Calculated properties

[r2SCAN] AlGaMn2 (Pmmm, No. 47): N(E_F) = 0.33 per eV per atom
[r2SCAN] AlCuCoNb (F-43m, No. 216): N(E_F) = 0.11 per eV per atom